Simulation summary

According to DFT (r2SCAN), a (100)-oriented surface of double perovskite Ba₂CaOsO₆ (outermost layer CaOsO₄, subsurface O) has a work function of 3.8 eV.
According to DFT (r2SCAN), the (001) surface of ErCoGa5 [P4/mmm] (ending in 2 Ga over Co) has a work function of 4.2 eV.
At the DFT (r2SCAN) level, a (001)-oriented surface of Pd₅SbAs [P4/mmm] (outermost layer a half-occupied layer of As, subsurface 2 Pd) shows a work function of 5.1 eV.
According to DFT (r2SCAN), the (001) surface of Ca2MgRh4Ge3 [P-4m2] (ending in Ca over Rh) has a work function of 2.8 eV.
According to DFT (r2SCAN), a (101̄1)-oriented surface of Zr₅AgSb₃ [P6₃/mcm] (outermost layer Zr, subsurface Sb) has a work function of 3.6 eV.
At the DFT (r2SCAN) level, a (101̄0)-oriented surface of LaYCu₂Si₂ [P3̄m1] (outermost layer CuSi, subsurface LaY) shows a work function of 4.0 eV.
According to DFT (r2SCAN), a (101̄1)-oriented surface of LaPd₅ [P6/mmm] (outermost layer LaPd₂, subsurface Pd) has a work function of 3.8 eV.
According to DFT (r2SCAN), a (101̄0)-oriented surface of Ti₆Bi₂As [P6̄2m] (outermost layer Ti, subsurface Bi) has a work function of 3.9 eV.
At the DFT (r2SCAN) level, the (001) surface of Nb7Mo [P4/mmm] (ending in Nb over Nb, Nb, Nb and Nb) shows a work function of 3.6 eV.
At the DFT (r2SCAN) level, a (201̄)-oriented surface of RhIr₅B₄ [C2/m] (outermost layer Rh, subsurface IrB) shows a work function of 4.9 eV.
According to DFT (r2SCAN), a (100)-oriented surface of LaIr₂SnP [P4/nmm] (outermost layer LaIr₂SnP, subsurface LaIr₂SnP) has a work function of 3.8 eV.
At the DFT (r2SCAN) level, a (001)-oriented surface of Sc₃FeC₄ [Immm] (outermost layer Sc, subsurface 2 C) shows a work function of 2.4 eV.
According to DFT (r2SCAN), a (101̄0)-oriented surface of Ba₃In₂Al₃ [P6₃/mmc] (outermost layer a half-occupied layer of Ba, subsurface 2 Al) has a work function of 2.6 eV.
At the DFT (r2SCAN) level, a (110)-oriented surface of eta-carbide-type Zr₄Pd₂O (outermost layer Zr₂Pd, subsurface ZrO) shows a work function of 3.6 eV.
According to DFT (r2SCAN), the (010) surface of Sc6Se2S [P21/c] (ending in half a plane of Sc over S) has a work function of 3.3 eV.
According to r²SCAN+U, a (100)-oriented surface of Nb₉WO₂₅ [C2] (outermost layer a half-occupied layer of O, subsurface NbO) has a work function of 4.5 eV.